1. O vacancy near the a-Al2O3/ZnO(11-20) interface, site with 2 Al and 1 Zn neighbors in amorphous Al2O3, 0.8 Å away from interface 2: hybrid DFT (HSE06) (remark: one site in one model; shallow levels aren't counted; includes a wider rearrangement of the stack; a lower structure may be missing) stable charge across the gap of ZnO 2 e